in-layer tungsten interstitial in freestanding single-layer 2H-WS2 biaxially stretched by 4% by r²SCAN+rVV10 (remark: not checked against measurements) → binding energy of the free neutral atom to the sheet (positive if bound) 4.07 eV
in-layer molybdenum interstitial in freestanding single-layer 2H-MoS2 biaxially stretched by 2% by HSE06 (remark: not checked against measurements) → binding energy of the free neutral atom to the sheet (positive if bound) 1.64 eV